Crystal & Space group & Case & Method & Remark & Formation energy [eV] \\
\hline
CoZnSb & #216 & neutral Sb self-interstitial (Sb_i), 24-site supercell, all Δμ = 0 relative to the elemental phases & MS-PBEl & doubtful: it includes the strain energy of another functional's geometry & 1.35 \\